Relaxed structures from a DFT study of B on C's site next to Be on C's site in C (Fd-3m)

They can include metastable forms and reference structures, such as a clean host or a free molecule. Learned potentials proposed many of the starting structures, and made any amorphous part.

A periodic cell (BBeC254, net moment 1 μB), relaxed in r2SCAN:
256
Lattice="-7.1201 7.1201 7.1201 7.1201 -7.1201 7.1201 7.1201 7.1201 -7.1201" pbc="T T T"
C 7.119 7.119 -7.12
C 6.23 6.23 -6.231
C 7.12 5.34 -5.34
C 5.34 7.119 -5.341
C 6.23 4.45 -4.45
C 4.452 6.23 -4.453
C 6.229 8.008 -4.449
C 4.448 9.785 -4.447
C 7.119 3.563 -3.556
C 10.679 3.56 -3.56
C 5.34 5.34 -3.561
C 7.119 7.119 -3.559
C 5.34 8.897 -3.557
C 6.23 2.67 -2.67
C 9.791 2.672 -2.665
C 4.45 4.449 -2.671
C 8.011 4.453 -2.667
C 6.229 6.229 -2.67
C 4.452 8.011 -2.669
C 3.56 1.779 -1.78
C 7.12 1.78 -1.78
C 1.778 3.558 -1.779
C 5.34 3.559 -1.78
C 8.899 3.561 -1.779
C 3.559 5.341 -1.779
C 7.119 5.341 -1.779
C 5.339 7.119 -1.779
C 3.567 8.909 -1.779
B 1.025 6.097 -1.023
C 2.669 0.89 -0.89
C 6.23 0.889 -0.89
C 9.788 0.888 -0.889
C 0.888 2.668 -0.889
C 4.452 2.667 -0.89
C 8.009 2.67 -0.89
C 11.564 2.663 -0.889
C 2.679 4.438 -0.887
C 9.789 4.449 -0.889
C 6.229 4.45 -0.89
C 4.449 6.231 -0.889
C 2.682 8.026 -0.893
C 6.23 8.008 -0.888
C 3.559 0 -0.001
C 7.119 0 0
C 10.679 -0.001 0
C 1.779 1.778 0
C 5.34 1.779 -0.001
C 8.897 1.777 0
C 12.458 1.777 0.001
C 10.671 3.55 0.001
C -0.002 3.555 0.002
C 3.564 3.554 0.003
C 7.119 3.561 -0.001
C 5.339 5.341 0
C 3.56 7.121 0.001
C 1.794 8.913 0
C 1.789 5.324 0.054
C 2.668 -0.889 0.888
C 6.23 -0.889 0.889
C 9.789 -0.89 0.89
C 0.888 0.889 0.89
C 4.449 0.89 0.888
C 8.008 0.889 0.889
C 11.569 0.888 0.89
C -0.892 2.665 0.893
C 2.669 2.666 0.892
C 6.229 2.671 0.888
C 9.785 2.666 0.889
C 0.89 4.432 0.91
C 4.452 4.45 0.891
C 8.01 4.452 0.887
C 2.682 6.227 0.906
C 6.23 6.232 0.888
C 4.452 8.011 0.891
C 2.687 9.81 0.894
C 0.89 11.573 0.89
C -0.932 6.119 0.966
C 1.001 8.084 0.964
C 10.68 -1.78 1.779
C 1.777 0 1.778
C 5.338 0.001 1.777
C 8.899 0 1.779
C -0.001 1.776 1.782
C 3.558 1.779 1.778
C 7.119 1.782 1.776
C 10.678 1.778 1.779
C -1.784 3.55 1.786
C 1.778 3.548 1.79
C 5.34 3.562 1.777
C 8.898 3.562 1.776
C -0.014 5.303 1.811
C 3.567 5.341 1.789
C 7.119 5.344 1.776
C -1.785 7.101 1.791
C 1.794 7.12 1.793
C 5.341 7.121 1.781
C 0.007 8.901 1.781
C 3.564 8.902 1.782
C -1.779 10.679 1.778
C 1.782 10.685 1.781
C 2.671 -2.666 2.672
C 0.889 -0.89 2.67
C 4.444 -0.889 2.664
C 8.008 -0.889 2.668
C 2.665 0.889 2.666
C 6.228 0.892 2.665
C 9.789 0.892 2.666
C 0.889 2.661 2.678
C 4.448 2.673 2.665
C 8.009 2.678 2.661
C -0.89 4.424 2.697
C 2.67 4.448 2.674
C 9.787 4.449 2.671
C 6.231 4.459 2.662
C -2.681 6.224 2.684
C 0.887 6.225 2.678
C 4.455 6.231 2.675
C -0.887 8.003 2.672
C 2.687 8.014 2.69
C -2.668 9.787 2.668
C 0.897 9.803 2.683
C 5.331 -1.779 3.55
C 8.898 1.79 3.548
C 7.118 3.575 3.545
C 1.779 -1.779 3.561
C 8.898 -1.779 3.558
C 3.551 0.001 3.55
C 7.119 0.002 3.556
C 10.684 0.003 3.554
C 1.778 1.776 3.562
C 5.336 1.786 3.55
C -0.002 3.545 3.575
C -3.561 3.56 3.561
C 3.559 3.56 3.56
C -1.782 5.333 3.569
C 1.779 5.338 3.564
C 5.342 5.344 3.56
C -3.565 7.118 3.566
C 0.001 7.117 3.562
C 3.567 7.119 3.568
C -1.779 8.898 3.559
C 1.782 8.9 3.565
C -3.56 10.679 3.559
C 8.006 -2.681 4.439
C 2.669 -0.889 4.45
C 6.214 -0.89 4.436
C 9.799 -0.887 4.438
C 4.435 0.893 4.432
C 8.01 0.91 4.432
C 2.667 2.67 4.45
C 6.231 2.697 4.424
C 9.79 2.673 4.449
C 4.448 4.455 4.448
C 8.009 4.455 4.447
C -4.45 9.788 4.449
C 4.448 -2.67 4.45
C 0.89 0.887 4.453
C -0.889 2.662 4.459
C -2.672 4.448 4.455
C 0.889 4.446 4.455
C -4.453 6.23 4.453
C -0.891 6.228 4.454
C 2.67 6.23 4.453
C 6.231 6.231 4.451
C -2.671 8.008 4.451
C 0.89 8.009 4.453
C 4.453 8.01 4.455
C 5.331 -3.57 5.341
C 3.56 -1.78 5.34
C 7.065 -1.795 5.326
C 1.78 -0.001 5.341
C 5.326 0.01 5.314
C 8.909 0.053 5.324
C -0.001 1.775 5.345
C 3.555 1.782 5.335
C 7.106 1.81 5.303
C -1.778 3.56 5.344
C 1.779 3.56 5.342
C 5.338 3.568 5.333
C 8.9 3.564 5.338
C -3.561 5.341 5.342
C 0 5.339 5.342
C 3.559 5.341 5.341
C 7.12 5.342 5.339
C -5.342 7.12 5.341
C -1.78 7.119 5.341
C 1.779 7.119 5.342
C 5.342 7.12 5.342
C 3.558 8.896 5.342
C 6.188 0.966 6.119
C 6.23 -6.231 6.231
C 6.214 -2.685 6.23
C 0.89 -0.89 6.23
C 4.454 -0.888 6.232
C 2.671 0.89 6.229
C -2.665 2.675 6.231
C 0.89 2.668 6.232
C 4.439 2.684 6.224
C 8.007 2.677 6.225
C -4.45 4.453 6.23
C -0.889 4.45 6.232
C 2.667 4.453 6.231
C 6.229 4.454 6.228
C -6.231 6.231 6.23
C -2.67 6.231 6.231
C 0.889 6.23 6.231
C 4.45 6.23 6.231
C 1.78 -1.78 7.119
C 5.326 -1.806 7.13
C 0 0 7.12
C 3.563 -0.002 7.118
C -1.779 1.78 7.121
C 1.781 1.779 7.12
C 5.335 1.79 7.101
C -3.553 3.568 7.119
C 0.001 3.559 7.121
C 3.555 3.565 7.118
C 7.121 3.562 7.117
C -5.341 5.341 7.119
C -1.779 5.342 7.12
C 1.778 5.341 7.12
C 5.34 5.341 7.12
Be 6.944 0.118 7.239
C 4.435 -2.689 8.013
C 2.671 -0.891 8.01
C 0.891 0.889 8.009
C 4.456 0.884 8.004
C -0.889 2.67 8.01
C 2.671 2.669 8.009
C 6.233 2.672 8.003
C 0.89 4.45 8.01
C -2.667 4.455 8.01
C 4.45 4.45 8.009
C 3.555 -1.785 8.902
C 1.781 0 8.899
C 0 1.778 8.899
C 3.564 1.777 8.897
C -1.779 3.561 8.899
C 1.78 3.558 8.899
C -3.562 5.342 8.897
C -0.001 5.34 8.899
C 0.89 -0.889 9.789
C -0.889 0.89 9.79
C 2.671 0.888 9.789
C -2.666 2.672 9.793
C 0.89 2.667 9.787
C 2.67 4.449 9.788
C -0.892 4.45 9.787
C 1.779 -1.778 10.68
C 0.001 0.001 10.68
C -1.779 1.778 10.681
C 1.78 1.779 10.679
C -0.004 3.554 10.674
C 0.89 0.89 11.57
C -0.892 2.667 11.57
C -0.001 1.779 12.46

A periodic cell (BBeC254, charge -1), relaxed in r2SCAN:
256
Lattice="-7.1201 7.1201 7.1201 7.1201 -7.1201 7.1201 7.1201 7.1201 -7.1201" pbc="T T T"
C 7.119 7.116 -7.116
C 6.23 6.228 -6.228
C 7.119 5.34 -5.34
C 5.339 7.119 -5.339
C 6.23 4.451 -4.451
C 8.009 6.229 -4.45
C 6.229 8.009 -4.449
C 7.119 3.563 -3.563
C 10.673 3.558 -3.554
C 5.339 5.34 -3.56
C 7.119 7.119 -3.561
C 6.231 2.676 -2.676
C 9.786 2.67 -2.669
C 4.452 4.448 -2.67
C 8.009 4.452 -2.671
C 2.677 6.223 -2.662
C 6.229 6.23 -2.67
C 4.449 8.01 -2.67
C 2.669 9.79 -2.67
C 3.558 1.78 -1.78
C 7.117 1.792 -1.791
C 10.678 1.779 -1.779
C 1.777 3.551 -1.77
C 5.34 3.562 -1.781
C 8.896 3.563 -1.78
C 3.564 5.338 -1.775
C 7.119 5.341 -1.78
C 5.339 7.12 -1.779
C 3.56 8.9 -1.779
C 1.779 10.68 -1.779
C 2.666 0.89 -0.89
C 6.231 0.911 -0.909
C 13.351 0.883 -0.884
C 0.888 2.663 -0.882
C 4.447 2.674 -0.891
C 8.008 2.677 -0.896
C 11.567 2.668 -0.885
C 2.669 4.448 -0.887
C 6.229 4.452 -0.89
C 9.782 4.452 -0.884
C 4.451 6.23 -0.887
C 8.008 6.23 -0.889
C 2.669 8.01 -0.89
C 0.889 9.792 -0.887
C 0.889 13.349 -0.889
C 3.553 0.005 -0.001
C 7.104 0.028 -0.02
C 1.776 1.779 0.004
C 5.335 1.788 -0.004
C 8.897 1.789 -0.008
C 12.46 1.778 0.003
C -0.002 3.559 0.003
C 3.557 3.562 0.001
C 7.118 3.562 -0.001
C 10.677 3.56 0.003
C 1.778 5.34 0.001
C 5.34 5.341 0.002
C 8.895 5.34 0.004
C -0.001 7.119 0.001
C 3.56 7.12 0.001
C 1.779 8.901 0.001
C 0 10.681 0.002
C 6.18 -0.782 0.842
C 2.669 -0.889 0.891
C 0.889 0.888 0.893
C 4.429 0.911 0.893
C 8.01 0.904 0.872
C 11.572 0.889 0.889
C -0.891 2.669 0.892
C 2.662 2.676 0.892
C 6.227 2.673 0.889
C 9.789 2.673 0.889
C 0.887 4.451 0.892
C 4.449 4.452 0.891
C 8.007 4.451 0.892
C -0.89 6.228 0.892
C 2.669 6.23 0.89
C 6.229 6.231 0.891
C 0.889 8.009 0.89
C 4.449 8.011 0.892
C -0.889 9.79 0.891
C 2.67 9.79 0.892
C 0.89 11.57 0.891
C 8.911 0.011 1.728
C 3.561 -1.778 1.783
C 1.778 0 1.781
C 5.318 0.028 1.766
C -0.002 1.779 1.782
C 3.547 1.792 1.778
C 7.117 1.781 1.779
C 10.684 1.784 1.778
C -1.78 3.561 1.782
C 1.775 3.563 1.78
C 5.338 3.562 1.78
C 8.898 3.56 1.781
C -0.001 5.34 1.781
C 3.559 5.341 1.78
C 7.119 5.34 1.78
C -1.778 7.116 1.78
C 1.778 7.119 1.781
C 5.34 7.121 1.781
C 0 8.9 1.78
C 3.554 8.895 1.783
C -1.778 10.679 1.78
C 1.78 10.681 1.781
C 2.669 -2.67 2.672
C 4.449 -0.89 2.671
C 11.569 -0.892 2.669
C 2.666 0.892 2.67
C 6.21 0.904 2.671
C 9.797 0.897 2.663
C -2.669 2.672 2.671
C 0.888 2.671 2.671
C 4.442 2.677 2.67
C 8.007 2.67 2.669
C 9.789 4.45 2.671
C -0.891 4.45 2.672
C 2.667 4.452 2.67
C 6.23 4.451 2.669
C -2.67 6.229 2.671
C 0.889 6.229 2.67
C 4.45 6.23 2.669
C 8.009 6.23 2.67
C -0.889 8.008 2.67
C 2.666 8.007 2.67
C -2.664 9.783 2.67
C 0.89 9.791 2.669
C 4.439 9.78 2.674
C 6.18 -2.719 2.779
B 8.124 -0.776 2.785
C 7.104 -3.581 3.589
C 1.778 -1.779 3.56
C 5.318 -1.795 3.589
C 8.911 -1.832 3.572
C 3.558 -0.001 3.56
C 7.067 0.011 3.572
C 10.678 -0.003 3.558
C -1.781 1.781 3.561
C 1.778 1.779 3.559
C 5.33 1.789 3.558
C 8.897 1.779 3.558
C -3.56 3.56 3.561
C -0.001 3.56 3.561
C 3.558 3.563 3.558
C 7.119 3.56 3.56
C -1.78 5.34 3.561
C 1.779 5.341 3.56
C 5.343 5.34 3.557
C 8.898 5.34 3.559
C 0 7.12 3.56
C 3.558 7.119 3.56
C -1.778 8.899 3.558
C 1.778 8.899 3.56
C 5.338 8.894 3.566
C -3.552 10.671 3.558
C 0.888 0.887 4.448
C 2.67 2.67 4.448
C 4.455 4.452 4.444
C 2.671 6.23 4.448
C 6.231 6.229 4.449
C -2.671 8.01 4.448
C 0.889 8.012 4.448
C 6.231 -4.47 4.471
C 4.429 -2.668 4.471
C 8.01 -2.689 4.465
C 2.666 -0.89 4.452
C 6.21 -0.889 4.465
C 4.446 0.891 4.451
C 8.002 0.897 4.458
C -0.89 2.67 4.452
C 6.227 2.673 4.45
C 8.009 4.45 4.45
C -2.671 4.451 4.452
C 0.89 4.45 4.45
C -0.891 6.231 4.45
C 4.449 8.007 4.451
C -4.45 9.787 4.451
C 5.335 -3.565 5.349
C 7.117 -1.782 5.342
C 1.778 -0.001 5.34
C 5.33 -0.003 5.35
C 8.897 -0.003 5.34
C 0.002 1.775 5.336
C 3.559 1.779 5.34
C 7.117 1.784 5.345
C -1.777 3.563 5.345
C 1.784 3.558 5.335
C 5.342 3.56 5.339
C -3.566 5.343 5.336
C 0.002 5.343 5.342
C 3.571 5.337 5.329
C 7.12 5.339 5.34
C -1.783 7.125 5.335
C 1.778 7.119 5.34
C 5.342 7.117 5.34
C 7.117 -5.352 5.353
C 3.547 -1.783 5.353
C 6.227 -2.672 6.234
C 4.442 -0.891 6.238
C 8.007 -0.892 6.231
C -0.89 0.891 6.231
C 2.67 0.887 6.23
C 6.227 0.889 6.233
C -2.668 2.673 6.234
C 0.892 2.66 6.221
C 4.453 2.668 6.229
C 6.231 4.45 6.23
C -4.45 4.451 6.231
C -0.885 4.456 6.235
C 2.69 4.452 6.211
C -2.681 6.233 6.221
C 0.889 6.23 6.231
C 4.456 6.229 6.224
C 2.67 8.011 6.227
C 5.338 -1.781 7.123
C -0.001 0.001 7.121
C 3.558 -0.003 7.124
C -1.777 1.784 7.124
C 1.784 1.774 7.119
C 5.342 1.778 7.121
C -3.557 3.563 7.124
C 0.02 3.554 7.115
C 3.568 3.556 7.116
C -5.34 5.34 7.121
C 1.807 5.325 7.1
C 5.342 5.339 7.12
C -1.786 5.361 7.115
C 3.568 7.118 7.112
C 4.449 -2.67 8.012
C 2.667 -0.891 8.013
C 0.89 0.89 8.011
C 4.455 0.883 8.012
C -0.885 2.674 8.017
C 2.69 2.65 8.013
C 0.997 4.401 7.962
C 4.452 4.448 8.009
C -2.666 4.456 8.017
C 2.683 6.231 7.992
Be -0.163 5.178 8.738
C 3.559 -1.781 8.902
C 1.779 -0.001 8.901
C 0.002 1.781 8.903
C 3.571 1.768 8.898
C 1.807 3.539 8.886
C -1.786 3.554 8.922
C 3.561 5.338 8.899
C -0.891 0.89 9.792
C 2.671 0.887 9.79
C 0.889 2.67 9.791
C 2.683 4.431 9.792
C 0 -0.001 10.681
C 3.558 -0.001 10.679
C 1.778 1.779 10.68
C 2.666 -0.891 11.568
C 0.889 0.887 11.573
C 1.778 -0.001 12.46

A periodic cell (BBeC254, charge -2, net moment 1 μB), relaxed in r2SCAN:
256
Lattice="-7.1201 7.1201 7.1201 7.1201 -7.1201 7.1201 7.1201 7.1201 -7.1201" pbc="T T T"
C 7.118 7.117 -7.116
C 6.229 6.229 -6.228
C 7.119 5.34 -5.339
C 5.339 7.12 -5.339
C 6.229 4.451 -4.451
C 8.009 6.229 -4.45
C 6.229 8.01 -4.45
C 7.118 3.563 -3.563
C 10.674 3.558 -3.556
C 5.339 5.34 -3.56
C 7.119 7.118 -3.562
C 2.669 2.668 -2.67
C 6.231 2.675 -2.675
C 9.786 2.67 -2.669
C 4.452 4.449 -2.669
C 8.009 4.452 -2.671
C 2.681 6.217 -2.658
C 6.229 6.23 -2.67
C 4.449 8.009 -2.67
C 3.558 1.78 -1.781
C 7.116 1.79 -1.79
C 10.678 1.779 -1.779
C 1.775 3.554 -1.773
C 5.34 3.562 -1.781
C 8.896 3.563 -1.78
C 3.569 5.342 -1.77
C 7.119 5.341 -1.78
C 5.34 7.121 -1.778
C 3.56 8.901 -1.779
C 1.779 10.681 -1.778
C 2.666 0.89 -0.89
C 6.233 0.906 -0.906
C 9.789 0.89 -0.891
C 13.351 0.884 -0.885
C 0.889 2.664 -0.884
C 4.448 2.673 -0.89
C 8.009 2.676 -0.895
C 11.568 2.669 -0.887
C 2.67 4.449 -0.887
C 6.23 4.451 -0.889
C 9.783 4.452 -0.885
C 4.454 6.229 -0.884
C 8.008 6.23 -0.889
C 2.668 8.01 -0.89
C 0.888 9.796 -0.884
C 0.889 13.349 -0.889
C 3.554 0.004 -0.002
C 7.102 0.018 -0.013
C 1.776 1.779 0.003
C 5.336 1.786 -0.003
C 8.895 1.787 -0.006
C 12.46 1.778 0.003
C -0.002 3.56 0.002
C 3.557 3.562 0.001
C 7.118 3.561 0
C 10.677 3.561 0.003
C 1.778 5.34 0
C 5.342 5.342 0.004
C 8.896 5.34 0.004
C -0.001 7.12 0
C 3.56 7.121 0.002
C 1.779 8.902 0.002
C 0 10.683 0.004
C 6.171 -0.811 0.833
C 2.669 -0.89 0.891
C 0.889 0.888 0.893
C 4.432 0.906 0.894
C 8.012 0.898 0.878
C 11.572 0.891 0.889
C -0.89 2.67 0.891
C 2.663 2.675 0.892
C 6.229 2.671 0.89
C 9.79 2.673 0.889
C 0.888 4.451 0.891
C 4.449 4.451 0.891
C 8.008 4.451 0.892
C -0.89 6.229 0.891
C 2.669 6.23 0.89
C 6.23 6.23 0.892
C 0.889 8.01 0.89
C 4.449 8.01 0.891
C -0.89 9.791 0.891
C 2.669 9.79 0.891
C 0.889 11.572 0.892
C 8.924 0.025 1.748
C 3.562 -1.779 1.782
C 10.677 -1.781 1.78
C 1.779 -0.001 1.781
C 5.325 0.018 1.764
C -0.001 1.78 1.781
C 3.549 1.79 1.778
C 7.118 1.778 1.78
C 10.689 1.79 1.782
C -1.778 3.563 1.782
C 1.776 3.563 1.78
C 5.338 3.561 1.78
C 8.898 3.56 1.781
C -0.001 5.34 1.781
C 3.559 5.341 1.78
C 7.119 5.34 1.781
C -1.778 7.117 1.78
C 1.777 7.118 1.781
C 5.34 7.121 1.781
C 0 8.9 1.78
C 3.552 8.893 1.784
C -1.78 10.68 1.78
C 1.78 10.681 1.781
C 2.669 -2.67 2.671
C 6.171 -2.727 2.749
C 4.452 -0.891 2.67
C 11.568 -0.891 2.67
C 2.667 0.891 2.67
C 6.217 0.898 2.674
C 9.801 0.902 2.658
C -2.666 2.676 2.669
C 0.888 2.671 2.671
C 4.443 2.676 2.671
C 8.008 2.669 2.67
C 9.789 4.45 2.67
C -0.89 4.451 2.671
C 2.667 4.452 2.67
C 6.23 4.451 2.669
C -2.671 6.229 2.671
C 0.888 6.229 2.67
C 4.449 6.23 2.67
C 8.008 6.23 2.67
C -0.889 8.008 2.67
C 2.665 8.006 2.669
C -2.665 9.785 2.671
C 0.889 9.791 2.67
C 4.436 9.777 2.669
B 8.095 -0.804 2.757
C 7.102 -3.574 3.578
C 1.779 -1.78 3.56
C 5.325 -1.797 3.578
C 8.924 -1.813 3.585
C 3.56 -0.002 3.559
C 7.086 0.025 3.585
C 10.679 -0.001 3.56
C -1.78 1.782 3.561
C 1.779 1.779 3.559
C 5.333 1.787 3.557
C 8.898 1.78 3.56
C -3.56 3.561 3.561
C -0.001 3.561 3.561
C 3.558 3.563 3.558
C 7.119 3.56 3.56
C -1.781 5.341 3.561
C 1.778 5.34 3.56
C 5.342 5.34 3.557
C 8.897 5.341 3.558
C -0.001 7.119 3.56
C 3.557 7.118 3.56
C -1.779 8.899 3.558
C 1.777 8.899 3.56
C 5.337 8.895 3.564
C -3.554 10.674 3.557
C 0.888 0.886 4.446
C 2.669 2.67 4.448
C 9.788 2.67 4.45
C 4.454 4.452 4.445
C 2.67 6.23 4.449
C 6.231 6.23 4.449
C -2.671 8.01 4.448
C 0.888 8.011 4.449
C 6.233 -4.467 4.467
C 4.432 -2.666 4.467
C 8.012 -2.682 4.458
C 2.667 -0.89 4.452
C 6.217 -0.886 4.458
C 4.447 0.89 4.451
C 7.996 0.902 4.463
C -0.89 2.67 4.451
C 6.228 2.673 4.451
C 8.009 4.45 4.45
C -2.671 4.451 4.451
C 0.889 4.45 4.451
C -0.891 6.231 4.451
C 4.449 8.007 4.451
C 5.336 -3.563 5.346
C 7.118 -1.781 5.339
C 1.779 -0.002 5.339
C 5.333 -0.004 5.347
C 8.898 -0.001 5.341
C 0.002 1.773 5.334
C 3.559 1.779 5.339
C -1.777 3.564 5.345
C 1.783 3.558 5.336
C 5.341 3.561 5.339
C -3.568 5.344 5.334
C 0 5.341 5.344
C 3.569 5.337 5.33
C 7.12 5.34 5.34
C -1.784 7.124 5.336
C 1.777 7.118 5.342
C 5.341 7.117 5.34
C 7.116 -5.35 5.351
C 3.549 -1.783 5.351
C 7.121 1.79 5.35
C 6.229 -2.67 6.231
C 4.443 -0.89 6.236
C 8.008 -0.891 6.23
C -0.89 0.89 6.23
C 2.669 0.887 6.23
C 6.228 0.891 6.233
C -2.669 2.673 6.233
C 0.887 2.657 6.218
C 4.452 2.669 6.23
C -4.451 4.451 6.23
C -0.886 4.455 6.236
C 2.685 4.454 6.214
C 6.23 4.451 6.231
C -2.684 6.228 6.218
C 0.888 6.229 6.233
C 4.455 6.23 6.225
C 5.338 -1.781 7.122
C -0.001 0.001 7.121
C 3.558 -0.003 7.123
C -1.777 1.784 7.125
C 1.783 1.775 7.118
C 5.341 1.778 7.121
C -3.557 3.564 7.125
C 0.023 3.553 7.114
C 3.565 3.557 7.117
C -5.34 5.341 7.121
C 1.797 5.323 7.107
C 5.34 5.339 7.12
C -1.788 5.364 7.114
C 3.566 7.116 7.114
C 4.449 -2.669 8.011
C 2.667 -0.89 8.013
C 0.889 0.89 8.011
C 4.454 0.884 8.012
C -0.886 2.676 8.016
C 2.685 2.654 8.014
C 0.968 4.393 7.953
C 4.45 4.45 8.01
C -2.665 4.455 8.016
C 2.677 6.234 7.998
Be -0.059 5.282 8.842
C 3.559 -1.78 8.901
C 1.778 0 8.901
C 0 1.783 8.902
C 3.569 1.77 8.898
C 1.797 3.546 8.884
C -1.788 3.553 8.924
C -0.891 0.89 9.791
C 2.67 0.889 9.79
C 0.888 2.673 9.79
C 2.677 4.438 9.794
C -0.001 0 10.68
C 3.557 0 10.679
C 1.777 1.781 10.679
C 2.665 -0.891 11.566
C 0.888 0.889 11.572
C 1.777 0 12.459
